First-principles data

BiPO4 (P21/m), (10-1) surface; r²SCAN+rVV10; surface energy σ: 0.66 J/m^2
W₂Re₃O₂N₈H₅ (Cm, #8), (010) surface; r²SCAN+rVV10; surface energy σ: 3.19 J/m^2